Calculated properties

When holes in N3 Sc2 Y1 (space group P-3m1) is calculated with r2SCAN + SOC (remark: The undoped crystal's own electrons and holes change the coefficient by 10 μV/K or more up to 10¹⁹ per cm³ at 600 K and up to 10²⁰ at 900 K, and the second set's often at heavier doping and lower temperature too. Those values, of which some even have their sign reversed, hang on the gap, and on giving electrons and holes the same relaxation time. r2SCAN usually makes a gap too narrow. HSE06 gives these bands a gap of 0.91 eV), the Seebeck coefficient α for a doping density of 1e+18/cm³ at 300 K is 470 uV/K, the Seebeck coefficient α for a doping density of 1e+19/cm³ at 300 K is 284 uV/K, the Seebeck coefficient α for a doping density of 1e+20/cm³ at 300 K is 132 uV/K and the Seebeck coefficient α for a doping density of 1e+21/cm³ at 300 K is 39 uV/K.